First-principles data

According to PBEsol on HSE06 geometries, the Mn–O complex (MnGa–ON) in α-gallium(III) nitride (charge 0, spin 5/2, about Cs symmetry, nucleus: Ga with 4 N at 1.90 to 1.96 Å, 3.19 Å from the atom with the most spin, mean of 2 alike) (remark: the isotropic part lacks core polarization) has a Fermi contact term for ⁶⁹Ga of 13.3 MHz and an axial hyperfine coupling constant b of ⁶⁹Ga (with A∥ = a + 2b) of 0.69 MHz.
According to RPBE//rev-vdW-DF2, Ir(acac)3* → Ir(acac)2* + acac* on acac-modified Ir(211) (acac coverage 1.1 nm⁻²) (1.82 nm² cell, acac: acetylacetonate) (remark: DFT didn't follow the whole path; the reactant is unbound in this method, so this means little) has an energy barrier for the surface reaction from the adsorbed initial state of 1.27 eV.
At the r²SCAN+rVV10 on rev-vdW-DF2 geometries level, an ordered monolayer of the thiol C12H26S (R-SH → RS* + ½ H2, R = dodecyl) on clean Ni(111) single-crystal surface (remark: not checked against measurements; a small difference, which magnifies errors; at one density or more, not fully relaxed) shows a ΔE per added molecule (4.81 → 5.50 molecules/nm², ΔE < 0 favorable) of -3.2 eV.
According to r2SCAN meta-GGA, interstitial H near the interface of Si3N4 on the polar faces of GaN (2.7 Å into the amorphous Si3N4 from interface 1, the Ga face, (0001), of GaN against Si3N4, bonded to 1 N at charge +2, bonded to 1 Si at charge -1) (remark: one site in one model; the defect moves or rebonds away from this site; the H stays a proton, with its electrons on the stack's own atoms; the same calculation in HSE06 missed its lab check) has an effective Hubbard correlation energy U of the defect at charge +1 of 3.24 eV.
At the r²SCAN ΔSCF on r²SCAN+rVV10 geometries level, a surface O atom (bonded to H and Si, and to Mg of the adsorbate; level with the adsorbate-free surface's top heavy atom) beside the adsorbed product of the step O-Mg(EtCp)* + O3 → O-Mg(EtCpO3)* (earlier: Mg(EtCp)2 binds at O-H and loses EtCp as EtCpH) on α-cristobalite SiO2(101) with 4.9 single silanols per nm² (coverage 0.61 per nm²) (remark: its lab check passed, but had no case like this; the product may have lower forms) shows an O 1s BE (vs. E_vac of the adsorbate-free surface, one-point calibration to experiment) of 539.80 eV, an O 1s chemical shift referenced to the substrate's own O 1s line of 1.83 eV, an initial-state component of the O 1s binding energy shift with respect to the substrate line of 1.33 eV and a final-state term of ΔEB(O 1s) relative to the substrate peak of 0.50 eV.
At the r2SCAN meta-GGA level, Cl-doped rutile GeO₂ (P42/mnm) with 3.12% of the O sites substituted (2.2×10²¹ cm⁻³) (periodic dopants in the neutral charge state, lattice vectors of the r2SCAN-relaxed undoped host, spin-orbit effects omitted) (remark: the same calculation in HSE06 missed its lab check) shows an absorption-edge blueshift of the pristine host in the rigid-band approximation (RBA) at equivalent electron doping of 1.869 eV, an optical effective mass of the undoped host in the rigid-band approximation at the same electron concentration of 0.557 m_e and an unscreened free-carrier plasma energy from rigid filling of the undoped host's conduction bands to the same electron concentration of 2.35 eV.
At the rev-vdW-DF2//r²SCAN+rVV10 level, the removal of one surface atom as YCl3(g) on hydroxylated bixbyite Y₂O₃(111) (3.1 bridging OH/nm²) after adsorption of 2.1 HCl/nm² (surface unit cell of 1.94 nm²) (remark: not checked against measurements; a rebuilt layer, which a real surface needn't reach; an upper bound) shows a lowest-energy removal cost among the sites examined, any ligands taken off the surface of 8.05 eV.
At the rev-vdW-DF2 level, the band of the O-H stretch of hydrogen-bonded OH bonded to two Hf (the lower in wavenumber of 2 such; one mode per cell) at the reacting site after the step O-H* + MoF6 → O-MoF5* + HF on HfO₂(1̄11) (monoclinic, hydroxylated, terminal OH 2.3/nm², bridging OH 2.3/nm²) (1.3 nm² supercell) (remark: not checked against measurements; other bonds also changed, which the equation doesn't show; the product may have lower forms) shows a surface-normal component of the infrared intensity per cell of 30 km/mol.